Formula; Case; Theory; Remark; Result
OH-terminated α-cristobalite SiO2(101) with 4.9 OH nm⁻² as single silanols; "reaction O-SiH2(NEt2)* + H2 → O-SiH3* + HNEt2 (co-reactant's ligand exchange; following O-H* + SiH2(NEt2)2 → O-SiH2(NEt2)* + HNEt2; the grafted Si is bonded to one O of the surface), 1.63 nm² cell"; rev-vdW-DF2//r2SCAN+rVV10; not checked against measurements; "adsorption energy prior to reaction (negative values indicate binding) -0.05 eV; reaction energy from separated reactants to separated products 0.96 eV; ΔE_rxn from separated reactants to products still adsorbed on the surface 0.43 eV; ΔE_des (gaseous product) 0.54 eV"
initially bare (110) surface of rutile GeO2 after exchanging 5.6 oxygen atoms per square nanometer for 2 fluorine atoms apiece; 1.07 nm² cell; r2SCAN+rVV10; sensitive to the slab's thickness; change in vacuum level on surface modification, aligned to the potential in the slab interior 1.34 eV
ZnTe (zinc telluride); (Al_Zn–Al_Zn) defect complex, in its lowest form at each charge; DD-r2SCAN; not checked against measurements; "relaxation volume ΔV_rel of the 0 charge state 7.9 Å³; min. slope of formation energy vs. (001) biaxial tensile strain across orientational variants of the defect, charge 0 -35 meV/%; largest (most positive or least negative) strain derivative of the formation energy among defect orientations, (001) biaxial tension, q = 0 1 meV/%; rate of change of the formation energy with uniaxial-stress tensile strain along [110], q = 0, lowest value over orientations -34 meV/%; maximum ∂E_form/∂ε over orientations, uniaxial tension along [110] with lateral relaxation, charge state 0 8 meV/%"
Ru(dmbd)(CO)3* → Ru(CO)3* + dmbd* step on a ruthenium(10-15) surface precovered with 5.9 CO per nm²; 1.69 nm² cell, dmbd: 2,3-dimethylbutadiene; r2SCAN+rVV10//rev-vdW-DF2; "the same calculation in rev-vdW-DF2 missed its lab check on clean surfaces' barriers; no saddle was found on the path"; forward barrier on the proposed reaction coordinate, measured from the adsorbed reactant 1.26 eV